Simulation summary

With r2SCAN molecular dynamics, we obtain for the recoil ejection of Si from the surface of rearranged a-Si3N4 slab with NH2 and NH species (outward normal impulse on the silicon atom, bound to the surface via 4 nitrogen neighbors and recessed 3.29 Å from the highest atom, recoil energy 19.35 eV, one trajectory in a 1.16 nm² cell at 0 K) (remark: a learned potential made the glass) a maximum restoring force F_max on Si of 11.43 eV/Å, a silicon height increase Δh at peak force of 0.62 Å, an emission angle with respect to the normal at the moment the silicon escapes the surface of 26 degrees, an in-plane Ek of the Si recoil as it escapes the surface of 0.30 eV, a slab KE as Si clears the surface of 2.56 eV and a displacement of the most displaced slab atom as the silicon atom clears the surface of 1.04 Å.